- Ti4VGe3 (space group No. 140), (101) surface plane, t_film = 6.6 Å: GGA-PBEsol density of states within about 0.2 eV of the Fermi level 1.133 states/eV per atom
- PtNi2Al3 (space group No. 47): GGA-PBEsol density of states within about 0.4 eV of the Fermi level 0.416 states/eV per atom
- Th2NBiO (space group No. 119), (100) surface plane, t_film = 4.1 Å: GGA-PBEsol surface energy 1.10 J/m²
- Cu5Al4 (space group No. 139), (110) surface plane, t_film = 11.1 Å: r2SCAN+rVV10 (remark: doubtful: the k-mesh, or the interpolation on it, may be too coarse) work function 4.58 eV